Computed values

[r2SCAN, over all directions] ScCrS3 (space group P6_322): CBM effective mass = 2.21 mₑ
[r2SCAN] NaBi4Mg2O4F9 (space group Cc): CBM effective mass = 0.63 mₑ